Computed values

formula; symmetry; case; theory; remark; result
C; Fd-3m; interstitial C, net spin 1 μB at charge +1 and 0 μB at charge 0; HISS; "the spin is unsure; may be a broken-symmetry spin state; this method missed its lab check"; "(+/0) charge transition level above the VBM 1.25 eV; donor ionization energy (+/0) 4.77 eV"
4H-silicon carbide; -; silicon antisite on the carbon site complexed with the carbon vacancy, both on k sites of C, spin moment 1 μB in charge state -1 and 0 μB in charge state -2; DD-r2SCAN; "the same atoms are lower as another defect; it has rearranged away from the named sites"; "(-/2-) charge transition level above the VBM 2.94 eV; (-/2-) charge transition level below the CBM 0.56 eV"